{"formula": "H–Pd pair (neutral atoms, isolated)", "case": "lowest electronic state found, relative to the separate atoms", "xc": "scalar-relativistic LDA", "remark": "not checked against measurements", "pair interaction energy at an interatomic distance of 0.25 Å [eV]": 602.3, "pair interaction energy at an interatomic distance of 0.3 Å [eV]": 412.1, "pair interaction energy at an interatomic distance of 0.35 Å [eV]": 288.4, "pair interaction energy at an interatomic distance of 0.4 Å [eV]": 204.0, "pair interaction energy at an interatomic distance of 0.45 Å [eV]": 145.5, "pair interaction energy at an interatomic distance of 0.5 Å [eV]": 104.7}
{"formula": "Sc–As pair (neutral atoms, isolated)", "case": "lowest electronic state found, relative to the separate atoms", "xc": "scalar-relativistic PBE0", "remark": "not checked against measurements", "pair interaction energy at an interatomic distance of 1.2 Å [eV]": 46.09, "pair interaction energy at an interatomic distance of 1.3 Å [eV]": 30.05, "pair interaction energy at an interatomic distance of 1.4 Å [eV]": 19.29, "pair interaction energy at an interatomic distance of 1.5 Å [eV]": 11.99, "pair interaction energy at an interatomic distance of 1.6 Å [eV]": 7.072, "pair interaction energy at an interatomic distance of 1.8 Å [eV]": 1.210}